Relaxed structures from a DFT study of these cases:
- an O vacancy with added H and OH near the interface of SiO2 on the polar faces of 4H-SiC
- an O vacancy near the interface of SiO2 on the polar faces of 4H-SiC

They can include metastable forms and reference structures, such as a clean host or a free molecule. Learned potentials proposed many of the starting structures, and made any amorphous part.

A periodic cell (C91H10O63Si120, charge -2), relaxed in r2SCAN:
284
Lattice="11.0972 0 0 -0.4268 11.089 0 -0.8096 0.6209 25.9901" pbc="T T T"
C 4.054 4.628 0.505
C 4.925 1.627 0.641
C 3.163 7.617 0.628
C 7.955 1.033 0.731
C 0.964 5.294 0.725
C 6.152 6.853 0.696
C 8.271 9.015 0.702
C 10.843 0.1 0.76
C 1.879 2.374 0.753
C 10.008 3.044 0.779
C 7.027 3.881 0.772
C 9.175 6.057 0.816
C 0.176 8.278 0.8
C 5.297 9.805 0.779
C 2.31 10.551 0.755
Si 3.618 2.89 1.238
Si 2.746 5.845 1.177
Si 6.59 2.166 1.348
Si 5.733 5.12 1.298
Si 4.872 8.075 1.337
Si 1.888 8.808 1.347
Si 7.027 10.311 1.273
Si 1.452 0.653 1.38
Si 0.599 3.571 1.384
Si 8.73 4.308 1.395
Si -0.232 6.575 1.44
Si 7.847 7.31 1.359
Si 9.978 9.488 1.382
Si 4.028 11.033 1.362
Si 9.626 1.356 1.494
C 2.744 5.833 3.122
C 6.589 2.141 3.228
C 3.614 2.889 3.157
C 5.724 5.1 3.19
C 7.87 7.306 3.232
C 4.874 8.059 3.213
C 1.9 8.793 3.227
C 7.03 10.3 3.186
C 4.03 11.025 3.233
C 1.463 0.658 3.252
C 9.597 1.378 3.323
C 0.612 3.599 3.255
C 8.73 4.345 3.26
C -0.228 6.56 3.286
C 9.995 9.509 3.256
Si 5.305 3.376 3.847
Si 2.332 4.116 3.826
Si 4.444 6.326 3.829
Si 6.588 8.557 3.844
Si 6.167 0.419 3.864
Si 3.18 1.167 3.858
Si 0.206 1.886 3.922
Si 8.293 2.622 3.897
Si 10.439 4.832 3.901
Si 7.433 5.581 3.865
Si 1.49 7.06 3.86
Si 9.576 7.791 3.897
Si 3.603 9.295 3.867
Si 0.616 10.016 3.884
Si 8.722 10.742 3.901
C 6.168 0.407 5.746
C 3.182 1.162 5.748
C 5.308 3.369 5.737
C 2.332 4.116 5.726
C 7.438 5.581 5.747
C 4.45 6.323 5.723
C 1.486 7.06 5.749
C 6.59 8.548 5.733
C 3.606 9.289 5.749
C 0.2 1.887 5.786
C 8.294 2.621 5.767
C 10.436 4.837 5.772
C 9.581 7.793 5.769
C 0.621 10.019 5.766
C 8.723 10.746 5.771
Si 1.483 0.659 6.408
Si 9.58 1.389 6.396
Si 6.583 2.13 6.392
Si 3.603 2.885 6.388
Si 0.631 3.616 6.397
Si 8.722 4.348 6.395
Si 5.728 5.093 6.38
Si 2.758 5.83 6.394
Si -0.225 6.563 6.395
Si 7.864 7.309 6.385
Si 4.882 8.047 6.374
Si 1.907 8.787 6.397
Si 10.009 9.521 6.401
Si 7.013 10.264 6.399
Si 4.035 11.013 6.394
C 4.885 8.039 8.248
C 1.484 0.663 8.282
C 9.583 1.389 8.254
C 6.58 2.123 8.261
C 3.601 2.884 8.266
C 0.633 3.617 8.268
C 8.727 4.344 8.26
C 5.73 5.093 8.255
C 2.758 5.828 8.282
C -0.223 6.566 8.265
C 7.866 7.309 8.252
C 1.909 8.786 8.272
C 10.014 9.524 8.264
C 7.014 10.263 8.269
C 4.035 11.007 8.27
Si 7.876 0.903 8.913
Si 4.868 1.648 8.93
Si 1.905 2.395 8.938
Si 10.025 3.107 8.894
Si 7.003 3.849 8.895
Si 4.038 4.596 8.937
Si 1.052 5.332 8.931
Si 9.154 6.081 8.887
Si 6.162 6.814 8.911
Si 3.189 7.554 8.926
Si 0.198 8.294 8.908
Si 8.3 9.034 8.913
Si 5.307 9.758 8.915
Si 2.337 10.514 8.933
Si -0.657 11.252 8.903
C 6.997 3.823 10.741
C 9.154 6.073 10.747
C 7.902 0.909 10.78
C 4.833 1.673 10.801
C 1.894 2.409 10.839
C 10.035 3.096 10.761
C 4.048 4.607 10.84
C 1.056 5.33 10.826
C 6.168 6.808 10.798
C 3.192 7.554 10.825
C 0.201 8.291 10.778
C 8.3 9.042 10.774
C 5.307 9.72 10.778
C 2.355 10.521 10.8
C -0.648 11.252 10.773
Si 8.711 4.312 11.301
Si 1.489 0.655 11.402
Si 9.599 1.384 11.422
Si 5.795 5.073 11.447
Si -0.245 6.562 11.408
Si 7.879 7.314 11.404
Si 1.908 8.807 11.419
Si 10.008 9.528 11.392
Si 6.968 10.306 11.443
Si 6.557 2.054 11.461
Si 3.598 2.896 11.493
Si 0.591 3.623 11.503
Si 2.768 5.834 11.471
Si 4.903 8.04 11.47
Si 4.141 11.018 11.505
C 8.719 4.246 13.077
C 1.462 0.671 13.265
C 9.605 1.368 13.335
C 5.836 5.094 13.335
C -0.247 6.552 13.264
C 7.891 7.305 13.264
C 1.879 8.783 13.297
C 10.03 9.529 13.259
C 7.071 10.212 13.32
Si 6.141 0.387 13.36
C 6.586 2.179 13.356
C 2.787 5.848 13.375
C 4.914 8.046 13.428
C 3.933 10.932 13.44
C 3.592 2.912 13.462
C 0.555 3.639 13.459
Si 3.138 1.142 13.932
Si 8.312 2.634 13.892
Si 4.558 6.285 13.949
Si 1.422 7.066 13.883
Si 9.596 7.777 13.876
Si 0.615 10.028 13.877
Si 8.745 10.739 13.902
Si 0.2 1.872 13.97
Si 5.372 3.409 13.978
Si 2.248 4.181 14.049
Si 10.182 4.909 14.004
Si 7.719 5.532 13.965
Si 6.673 8.522 13.964
Si 3.539 9.201 14.037
C 8.967 5.347 15.315
H 1.269 7.127 15.338
H 8.377 2.61 15.357
O 9.603 8.096 15.492
O 0.69 10.207 15.536
O 2.96 1.048 15.604
O 0.406 1.642 15.649
O 5.47 3.589 15.635
O 4.752 6.146 15.603
O 6.996 8.575 15.616
O 8.707 10.591 15.563
O 2.027 4.47 15.685
O 3.315 8.927 15.676
O 5.686 0.481 15.806
H 4.715 0.564 15.761
Si 8.484 9.074 16.124
Si 1.516 0.547 16.209
H 9.091 5.872 16.248
Si 5.168 4.886 16.546
H 10.307 1.75 17.024
Si 2.4 5.127 17.115
Si 3.071 8.245 17.128
O 2.446 6.745 17.157
Si 6.141 0.781 17.326
O 7.342 1.836 17.406
O 3.87 4.553 17.474
O 6.24 5.249 17.707
O 8.716 9.005 17.711
O 4.528 8.229 17.833
O 1.222 11.513 17.822
O 9.955 1.57 17.911
O 4.815 1.426 18.013
O 6.132 10.441 17.977
O 2.079 9.106 18.095
O 1.473 4.59 18.341
Si 8.569 2.2 18.392
O 8.694 3.809 18.581
O 8.929 6.531 18.741
Si 5.569 9.096 18.688
Si 8.368 8.04 18.946
Si 1.473 10.343 18.939
O 6.758 8.086 19.106
Si 5.825 5.08 19.293
Si 4.479 2.262 19.351
O 2.907 2.607 19.402
Si 8.65 5.127 19.512
O 5.395 3.546 19.582
Si 1.807 3.741 19.683
H 4.792 6.011 19.739
O 0.057 10.055 19.663
O 8.158 1.475 19.794
O 4.841 9.619 20.022
O 0.438 3.059 20.223
O 7.177 5.286 20.168
O 2.485 10.684 20.191
O 9.023 8.653 20.284
O 4.868 1.241 20.542
O 9.73 4.936 20.702
Si 10.08 9.74 20.824
Si 4.018 10.784 20.752
O 2.373 4.689 20.905
Si 8.648 1.196 21.296
Si -0.591 3.662 21.331
O 9.268 11.043 21.34
O 9.454 2.528 21.77
O 1.023 6.735 21.776
O -0.253 9.061 22.088
O 7.328 0.912 22.218
Si 1.606 5.281 22.205
O 4.502 10.604 22.297
O 0.355 4.264 22.531
Si 0.162 7.673 22.774
Si 5.606 11.51 23.088
O 9.935 6.826 23.217
O 2.503 5.53 23.53
O 5.207 1.573 23.834
O 8.829 4.459 24.097
O 1.113 7.939 24.064
O 4.075 3.699 24.213
O 9.764 2.026 24.322
O 5.066 5.984 24.307
O 3.918 8.168 24.269
O 6.657 8.252 24.271
O 2.384 10.113 24.337
O 8.703 10.366 24.333
O 6.163 10.667 24.337
O -0.007 11.229 24.332
O 2.609 1.577 24.363
Si 9.576 5.882 24.475
Si 3.661 5.176 24.616
Si 4.06 2.205 24.752
Si 5.308 7.507 24.823
Si 2.429 8.559 24.777
Si 7.31 9.665 24.846
Si 1.491 11.313 24.909
Si 9.626 11.617 24.891
Si 8.794 3.119 25.047
O 7.44 2.14 25.319
O -0.106 5.672 25.281
O 8.523 6.755 25.355
H 0.988 3.007 25.648
H 6.251 4.491 25.668
H -0.654 8.852 25.695
H 4.454 10.435 25.677

A periodic cell (C91H10O63Si120, charge -1, net moment 1 μB), relaxed in r2SCAN:
284
Lattice="11.0972 0 0 -0.4268 11.089 0 -0.8096 0.6209 25.9901" pbc="T T T"
C 4.052 4.627 0.511
C 4.924 1.626 0.647
C 3.161 7.618 0.632
C 7.952 1.034 0.737
C 0.962 5.294 0.731
C 6.149 6.854 0.703
C 8.268 9.018 0.707
C 10.841 0.103 0.764
C 1.877 2.375 0.76
C 10.005 3.044 0.785
C 7.024 3.882 0.78
C 9.173 6.059 0.82
C 0.174 8.28 0.805
C 5.295 9.806 0.785
C 2.308 10.552 0.76
Si 3.616 2.89 1.241
Si 2.744 5.845 1.179
Si 5.73 5.121 1.302
Si 4.869 8.076 1.341
Si 1.886 8.809 1.35
Si 7.024 10.313 1.277
Si 1.45 0.654 1.384
Si 6.588 2.167 1.353
Si 0.596 3.571 1.388
Si 8.728 4.309 1.397
Si -0.235 6.577 1.442
Si 7.844 7.312 1.361
Si 9.975 9.49 1.384
Si 4.026 11.034 1.366
Si 9.624 1.358 1.498
C 2.742 5.834 3.13
C 6.586 2.143 3.237
C 3.611 2.89 3.164
C 5.721 5.102 3.199
C 7.867 7.309 3.239
C 4.871 8.061 3.22
C 1.897 8.795 3.234
C 7.026 10.302 3.194
C 4.027 11.027 3.241
C 1.46 0.66 3.259
C 9.593 1.38 3.33
C 0.609 3.601 3.263
C 8.727 4.347 3.267
C -0.231 6.562 3.292
C 9.991 9.511 3.262
Si 2.33 4.117 3.83
Si 4.441 6.329 3.834
Si 6.585 8.56 3.847
Si 6.163 0.421 3.868
Si 3.177 1.17 3.862
Si 0.201 1.887 3.926
Si 8.29 2.624 3.9
Si 5.301 3.378 3.852
Si 10.436 4.834 3.903
Si 7.43 5.584 3.867
Si 1.487 7.062 3.862
Si 9.573 7.794 3.898
Si 3.599 9.297 3.871
Si 0.612 10.018 3.886
Si 8.718 10.744 3.905
C 5.304 3.372 5.748
C 2.33 4.116 5.737
C 4.447 6.329 5.734
C 6.585 8.552 5.742
C 6.163 0.41 5.756
C 3.178 1.164 5.757
C 0.193 1.889 5.795
C 8.289 2.624 5.776
C 10.432 4.839 5.778
C 7.434 5.584 5.755
C 1.482 7.062 5.755
C 9.576 7.796 5.776
C 3.602 9.292 5.758
C 0.616 10.021 5.773
C 8.717 10.749 5.78
Si 1.476 0.661 6.409
Si 9.573 1.391 6.401
Si 6.578 2.133 6.396
Si 3.601 2.886 6.394
Si 0.627 3.618 6.399
Si 8.719 4.351 6.396
Si 5.724 5.098 6.382
Si 2.754 5.833 6.396
Si -0.229 6.566 6.395
Si 7.86 7.313 6.386
Si 4.878 8.053 6.38
Si 1.901 8.788 6.397
Si 10.004 9.523 6.403
Si 7.008 10.268 6.403
Si 4.03 11.016 6.396
C 1.477 0.665 8.289
C 9.574 1.392 8.268
C 6.574 2.126 8.274
C 3.6 2.883 8.284
C 0.628 3.62 8.275
C 8.722 4.348 8.267
C 5.726 5.098 8.262
C 2.754 5.831 8.289
C -0.228 6.568 8.27
C 7.861 7.315 8.26
C 4.88 8.049 8.265
C 1.902 8.787 8.278
C 10.006 9.527 8.272
C 7.008 10.269 8.282
C 4.029 11.01 8.282
Si 7.868 0.907 8.922
Si 4.867 1.646 8.939
Si 1.898 2.398 8.94
Si 10.02 3.112 8.897
Si 6.999 3.855 8.891
Si 4.033 4.601 8.939
Si 1.047 5.335 8.932
Si 9.149 6.085 8.887
Si 6.158 6.819 8.912
Si 3.183 7.556 8.928
Si 0.191 8.295 8.907
Si 8.294 9.038 8.913
Si 5.302 9.769 8.925
Si 2.326 10.515 8.924
Si -0.665 11.255 8.905
C 6.993 3.836 10.746
C 7.88 0.911 10.809
C 4.845 1.652 10.839
C 1.891 2.411 10.845
C 10.029 3.1 10.767
C 4.044 4.607 10.845
C 1.051 5.333 10.83
C 9.148 6.079 10.75
C 6.161 6.818 10.802
C 3.186 7.559 10.831
C 0.191 8.293 10.781
C 8.293 9.046 10.787
C 5.301 9.753 10.814
C 2.331 10.519 10.802
C -0.66 11.256 10.778
Si 8.713 4.322 11.304
Si 1.47 0.664 11.405
Si 9.595 1.392 11.433
Si 5.783 5.087 11.448
Si -0.25 6.564 11.41
Si 7.873 7.313 11.409
Si 1.892 8.797 11.421
Si 10.007 9.532 11.398
Si 6.99 10.289 11.447
Si 6.568 2.107 11.452
Si 3.593 2.899 11.501
Si 0.587 3.627 11.506
Si 2.761 5.835 11.474
Si 4.897 8.046 11.477
Si 4.056 10.997 11.484
C 8.71 4.252 13.079
C 1.458 0.672 13.266
C 9.605 1.375 13.348
C 6.573 2.161 13.349
C 5.831 5.098 13.332
C -0.253 6.556 13.266
C 7.884 7.313 13.268
C 1.871 8.789 13.298
C 10.018 9.534 13.264
C 7.037 10.244 13.337
C 2.781 5.852 13.378
C 4.909 8.049 13.43
C 3.951 10.944 13.411
C 3.586 2.916 13.467
C 0.55 3.643 13.461
Si 6.132 0.401 13.638
Si 3.13 1.148 13.922
Si 8.312 2.643 13.893
Si 4.551 6.288 13.95
Si 1.414 7.068 13.888
Si 9.591 7.777 13.881
Si 0.605 10.031 13.883
Si 8.743 10.748 13.91
Si 0.204 1.879 13.98
Si 5.362 3.421 13.976
Si 10.178 4.913 14.009
Si 7.712 5.539 13.971
Si 6.665 8.522 13.971
Si 3.531 9.195 14.035
Si 2.24 4.187 14.055
C 8.962 5.356 15.316
H 1.258 7.137 15.341
H 8.346 2.624 15.357
O 9.602 8.1 15.494
O 0.685 10.207 15.538
O 2.991 1.008 15.593
O 5.482 3.595 15.629
O 4.756 6.153 15.596
O 6.996 8.583 15.615
O 8.695 10.596 15.566
O 5.716 0.528 15.693
H 4.73 0.586 15.711
O 0.441 1.65 15.652
O 2.021 4.463 15.686
O 3.322 8.948 15.675
Si 8.487 9.076 16.132
Si 1.534 0.539 16.215
H 9.084 5.871 16.255
Si 5.176 4.897 16.542
H 10.356 1.771 17.047
Si 2.4 5.123 17.116
O 2.437 6.742 17.131
Si 3.065 8.238 17.123
Si 6.176 0.772 17.273
O 7.39 1.796 17.362
O 3.876 4.557 17.46
O 6.254 5.269 17.69
O 8.729 9.01 17.714
O 4.522 8.192 17.821
O 1.244 11.509 17.822
O 4.84 1.421 17.921
O 9.986 1.558 17.917
O 6.1 10.399 17.86
O 2.077 9.099 18.086
O 1.483 4.587 18.344
Si 8.592 2.183 18.385
O 8.696 3.794 18.551
Si 5.573 9.073 18.649
O 8.942 6.518 18.718
Si 8.382 8.026 18.939
Si 1.478 10.333 18.942
O 6.769 8.078 19.07
Si 4.507 2.248 19.283
Si 5.852 5.067 19.279
O 2.941 2.607 19.355
O 5.446 3.516 19.506
Si 8.673 5.111 19.49
Si 1.833 3.726 19.679
H 4.807 5.973 19.745
O 0.06 10.05 19.659
O 8.16 1.454 19.775
O 4.872 9.626 19.98
O 0.472 3.028 20.217
O 7.203 5.271 20.152
O 2.502 10.669 20.181
O 9.033 8.633 20.279
O 4.904 1.221 20.459
O 9.764 4.911 20.666
Si 4.04 10.778 20.722
Si 10.085 9.724 20.823
O 2.394 4.671 20.903
Si 8.65 1.184 21.285
Si -0.567 3.64 21.314
O 9.262 11.024 21.33
O 9.468 2.513 21.745
O 1.032 6.72 21.773
O -0.244 9.047 22.082
O 7.33 0.918 22.208
Si 1.619 5.266 22.201
O 4.515 10.614 22.265
O 0.368 4.246 22.519
Si 0.172 7.659 22.772
Si 5.611 11.511 23.082
O 9.944 6.815 23.215
O 2.508 5.516 23.53
O 5.201 1.564 23.828
O 8.827 4.459 24.102
O 1.121 7.931 24.061
O 4.09 3.697 24.223
O 9.755 2.025 24.321
O 5.066 5.985 24.313
O 3.921 8.173 24.274
O 6.66 8.248 24.279
O 2.382 10.115 24.34
O 8.703 10.366 24.337
O 6.163 10.663 24.328
O -0.009 11.233 24.336
O 2.608 1.58 24.37
Si 9.577 5.88 24.478
Si 3.665 5.173 24.619
Si 4.062 2.201 24.755
Si 5.308 7.508 24.828
Si 2.43 8.559 24.778
Si 7.309 9.665 24.848
Si 1.49 11.315 24.912
Si 9.624 11.619 24.893
Si 8.79 3.119 25.05
O 7.434 2.141 25.326
O -0.105 5.669 25.287
O 8.528 6.757 25.359
H 0.986 3.008 25.655
H 6.247 4.492 25.675
H -0.656 8.854 25.701
H 4.453 10.437 25.683

A periodic cell (C91H10O63Si120), relaxed in r2SCAN:
284
Lattice="11.0972 0 0 -0.4268 11.089 0 -0.8096 0.6209 25.9901" pbc="T T T"
C 4.057 4.633 0.499
C 4.928 1.633 0.64
C 3.168 7.62 0.617
C 7.959 1.037 0.726
C 1.884 2.379 0.749
C 0.97 5.298 0.719
C 6.155 6.859 0.69
C 8.271 9.025 0.687
C 2.315 10.556 0.747
C 10.848 0.108 0.751
C 10.012 3.048 0.774
C 7.031 3.886 0.767
C 9.181 6.064 0.804
C 0.18 8.284 0.792
C 5.302 9.812 0.771
Si 3.622 2.896 1.228
Si 2.751 5.85 1.166
Si 6.594 2.172 1.339
Si 5.736 5.126 1.287
Si 7.851 7.317 1.341
Si 4.875 8.081 1.324
Si 1.892 8.813 1.333
Si 7.031 10.317 1.262
Si 1.457 0.658 1.368
Si 0.603 3.576 1.375
Si 8.735 4.314 1.381
Si -0.228 6.581 1.427
Si 9.98 9.495 1.365
Si 4.031 11.039 1.352
Si 9.631 1.362 1.485
C 2.748 5.838 3.12
C 1.466 0.664 3.248
C 6.593 2.147 3.226
C 3.617 2.895 3.155
C 5.727 5.106 3.187
C 7.874 7.313 3.224
C 4.877 8.066 3.208
C 1.903 8.799 3.221
C 9.997 9.516 3.247
C 7.032 10.306 3.183
C 4.033 11.031 3.23
C 9.6 1.384 3.32
C 0.616 3.605 3.253
C 8.733 4.351 3.254
C -0.224 6.566 3.28
Si 3.183 1.174 3.846
Si 5.307 3.382 3.836
Si 2.337 4.121 3.817
Si 7.436 5.589 3.85
Si 4.447 6.334 3.819
Si 1.493 7.066 3.847
Si 6.591 8.564 3.83
Si 6.169 0.425 3.852
Si 0.208 1.891 3.912
Si 8.296 2.629 3.884
Si 10.442 4.839 3.887
Si 9.579 7.798 3.881
Si 3.605 9.301 3.854
Si 0.617 10.021 3.868
Si 8.725 10.748 3.889
C 6.169 0.414 5.745
C 3.183 1.168 5.747
C 5.31 3.376 5.738
C 2.337 4.119 5.729
C 7.44 5.588 5.743
C 4.453 6.334 5.725
C 1.488 7.065 5.744
C 6.591 8.556 5.731
C 3.607 9.296 5.747
C 0.199 1.893 5.785
C 8.294 2.628 5.766
C 10.438 4.843 5.767
C 9.582 7.799 5.762
C 0.622 10.025 5.76
C 8.723 10.753 5.769
Si 1.482 0.665 6.392
Si 9.579 1.395 6.385
Si 6.583 2.137 6.377
Si 3.609 2.889 6.381
Si 0.633 3.622 6.384
Si 8.724 4.356 6.379
Si 5.73 5.102 6.365
Si 2.76 5.837 6.38
Si -0.224 6.569 6.377
Si 7.867 7.316 6.367
Si 4.884 8.059 6.364
Si 1.907 8.792 6.379
Si 10.01 9.526 6.384
Si 7.014 10.272 6.384
Si 4.035 11.02 6.377
C 7.866 7.318 8.247
C 1.482 0.668 8.279
C 9.578 1.395 8.259
C 6.578 2.131 8.263
C 3.608 2.884 8.28
C 0.634 3.623 8.264
C 8.726 4.352 8.258
C 5.731 5.102 8.253
C 2.759 5.834 8.278
C -0.223 6.571 8.258
C 4.886 8.056 8.258
C 1.907 8.791 8.267
C 10.012 9.53 8.26
C 7.013 10.273 8.271
C 4.033 11.015 8.272
Si 7.872 0.913 8.899
Si 4.874 1.647 8.925
Si 1.903 2.401 8.926
Si 10.027 3.117 8.879
Si 7.004 3.858 8.872
Si 4.037 4.605 8.925
Si 1.052 5.339 8.917
Si 9.155 6.088 8.871
Si 6.163 6.824 8.894
Si 3.186 7.559 8.91
Si 0.196 8.297 8.889
Si 8.301 9.04 8.887
Si 5.306 9.777 8.906
Si 2.329 10.518 8.903
Si -0.66 11.258 8.888
C 6.997 3.844 10.74
C 9.15 6.083 10.741
C 7.874 0.915 10.8
C 4.863 1.641 10.847
C 1.898 2.413 10.835
C 10.035 3.105 10.752
C 4.047 4.607 10.834
C 1.054 5.337 10.819
C 6.163 6.826 10.788
C 3.189 7.562 10.816
C 0.194 8.295 10.769
C 8.303 9.042 10.771
C 5.304 9.777 10.813
C 2.324 10.518 10.794
C -0.657 11.259 10.766
Si 8.724 4.328 11.291
Si 1.469 0.673 11.399
Si 9.602 1.399 11.413
Si 6.583 2.14 11.426
Si 5.78 5.096 11.432
Si -0.246 6.566 11.399
Si 7.874 7.309 11.395
Si 1.891 8.793 11.41
Si 10.019 9.533 11.383
Si 7.025 10.272 11.395
Si 3.595 2.901 11.498
Si 0.594 3.632 11.492
Si 2.764 5.837 11.46
Si 4.896 8.051 11.456
Si 4.013 10.991 11.457
C 8.709 4.252 13.067
C 1.475 0.675 13.256
C 9.615 1.381 13.322
C 5.836 5.096 13.312
C -0.252 6.561 13.258
C 7.88 7.321 13.263
C 1.878 8.799 13.287
C 10.021 9.532 13.251
C 7.023 10.281 13.285
C 6.568 2.12 13.352
C 0.553 3.647 13.447
C 2.785 5.859 13.367
C 4.909 8.054 13.406
C 4.005 10.967 13.41
C 3.59 2.92 13.461
Si 6.156 0.397 13.848
Si 8.326 2.64 13.878
Si 4.554 6.288 13.932
Si 1.419 7.075 13.881
Si 9.589 7.777 13.87
Si 6.657 8.538 13.906
Si 0.609 10.039 13.875
Si 8.758 10.761 13.874
Si 3.148 1.155 13.952
Si 0.215 1.882 13.968
Si 5.357 3.423 13.958
Si 2.242 4.191 14.045
Si 10.182 4.913 13.999
Si 7.711 5.536 13.963
Si 3.539 9.199 14.025
H 8.351 2.624 15.343
C 8.962 5.358 15.302
H 1.257 7.152 15.332
O 9.548 8.092 15.486
O 0.668 10.204 15.527
O 8.713 10.616 15.534
O 2.95 1.024 15.587
O 0.407 1.646 15.635
O 5.518 3.597 15.603
O 4.78 6.159 15.572
O 6.937 8.749 15.581
O 5.771 11.234 15.64
O 2.015 4.467 15.67
O 3.338 8.948 15.659
H 6.133 10.294 15.742
Si 8.49 9.112 16.124
Si 1.514 0.545 16.205
H 9.082 5.86 16.249
Si 5.196 4.901 16.519
H 10.361 1.776 17.023
Si 2.407 5.121 17.1
O 2.434 6.741 17.105
Si 3.06 8.237 17.109
Si 6.191 0.743 17.262
O 7.388 1.777 17.368
O 3.889 4.554 17.419
O 4.818 1.471 17.668
O 6.271 5.283 17.661
O 8.672 9.024 17.705
O 4.524 8.166 17.792
O 1.212 11.509 17.81
O 9.984 1.538 17.884
O 6.006 10.398 17.961
O 2.084 9.11 18.066
O 1.505 4.577 18.331
Si 8.609 2.182 18.373
O 8.719 3.795 18.497
O 8.935 6.522 18.698
Si 5.523 9.019 18.707
Si 8.365 8.021 18.938
Si 1.457 10.334 18.926
Si 4.526 2.213 19.111
O 6.752 8.055 19.082
Si 5.877 5.021 19.247
O 2.975 2.589 19.298
O 5.491 3.454 19.387
Si 8.696 5.099 19.459
O 0.041 10.029 19.631
Si 1.867 3.706 19.659
H 4.817 5.895 19.741
O 8.186 1.465 19.764
O 4.778 9.479 20.045
O 7.223 5.222 20.125
O 4.997 1.101 20.177
O 0.509 3.004 20.197
O 2.474 10.688 20.164
O 9.016 8.636 20.268
O 9.801 4.896 20.616
Si 4.024 10.757 20.669
Si 10.081 9.718 20.815
O 2.427 4.652 20.881
Si 8.668 1.193 21.278
Si -0.532 3.631 21.288
O 9.263 11.02 21.323
O 9.498 2.514 21.729
O 1.051 6.715 21.741
O -0.239 9.035 22.06
O 7.336 0.951 22.189
Si 1.645 5.264 22.173
O 4.484 10.732 22.218
O 0.395 4.244 22.489
Si 0.189 7.648 22.748
Si 5.618 11.548 23.064
O 9.963 6.802 23.193
O 2.524 5.529 23.505
O 5.235 1.595 23.844
O 1.135 7.926 24.038
O 8.836 4.461 24.09
O 4.079 3.702 24.211
O 9.771 2.033 24.306
O 5.076 5.985 24.304
O 3.933 8.177 24.258
O 6.673 8.244 24.269
O 2.389 10.113 24.325
O 8.703 10.379 24.32
O 6.155 10.646 24.277
O -0.002 11.232 24.323
O 2.624 1.575 24.354
Si 9.591 5.88 24.464
Si 3.67 5.181 24.604
Si 4.068 2.21 24.75
Si 5.319 7.509 24.813
Si 2.439 8.558 24.759
Si 7.311 9.67 24.824
Si 1.498 11.314 24.896
Si 9.632 11.625 24.878
Si 8.803 3.122 25.038
O 7.454 2.134 25.316
O -0.092 5.669 25.276
O 8.547 6.764 25.344
H 0.993 3.013 25.644
H 6.253 4.495 25.662
H -0.649 8.857 25.686
H 4.46 10.443 25.668
